Computed values

C10H10Cl2HgN6O2 (space group No. 2)
functional: r2SCAN+rVV10
5d orbital population per Hg atom (occupied states): 10
centroid of the occupied Hg 5d PDOS (E_VBM = 0): -5.11 eV
2p orbital population per C atom (occupied states): 2.4
centroid of the occupied C 2p PDOS (E_VBM = 0): -5.63 eV
2p orbital population per O atom (occupied states): 4.7
centroid of the occupied O 2p PDOS (E_VBM = 0): -3.02 eV

Nb3AsS3 (space group No. 176)
functional: r²SCAN
3p orbital population per S atom (occupied states): 4.4
normalized first moment of the occupied S 3p projected density of states about E_F: -4.20 eV

lanthanum manganese gallium oxide La2MnGaO6 (space group No. 14)
functional: r2SCAN+U
5d orbital population per La atom (occupied states): 1.1
centroid of the occupied La 5d PDOS (E_VBM = 0): -3.88 eV
4f orbital population per La atom (occupied states): 0.2
centroid of the occupied La 4f PDOS (E_VBM = 0): -3.03 eV
3d orbital population per Mn atom (occupied states): 4.9
centroid of the occupied Mn 3d PDOS (E_VBM = 0): -4.11 eV

C4H12Cl4Se2Te (space group P21/c)
functional: r2SCAN+rVV10
5p orbital population per Te atom (occupied states): 2.8
4p orbital population per Se atom (occupied states): 3.8
3p orbital population per Cl atom (occupied states): 5.5
centroid of the occupied Cl 3p PDOS (E_VBM = 0): -2.42 eV

intermetallic YMgRhIn3 (space group No. 51)
functional: r²SCAN
5p orbital population per In atom (occupied states): 2.4
normalized first moment of the occupied In 5p projected density of states about E_F: -2.80 eV

intermetallic YPd4Al3 (space group No. 166)
functional: r²SCAN
4d orbital population per Y atom (occupied states): 1.9
normalized first moment of the occupied Y 4d projected density of states about E_F: -2.16 eV
4d orbital population per Pd atom (occupied states): 9.3
normalized first moment of the occupied Pd 4d projected density of states about E_F: -3.87 eV
3p orbital population per Al atom (occupied states): 2.2
normalized first moment of the occupied Al 3p projected density of states about E_F: -3.73 eV

strontium nickel copper germanide Sr2Ni3CuGe2 (space group No. 156)
functional: r²SCAN
4p orbital population per Ge atom (occupied states): 3.6
normalized first moment of the occupied Ge 4p projected density of states about E_F: -3.34 eV

rubidium thallium palladium oxide Rb2Tl2PdO6 (space group No. 12)
functional: r²SCAN
4p orbital population per Rb atom (occupied states): 5.9
centroid of the occupied Rb 4p PDOS (E_VBM = 0): -10.03 eV
6s orbital population per Tl atom (occupied states): 0.9
centroid of the occupied Tl 6s PDOS (E_VBM = 0): -4.95 eV
6p orbital population per Tl atom (occupied states): 0.7
centroid of the occupied Tl 6p PDOS (E_VBM = 0): -2.89 eV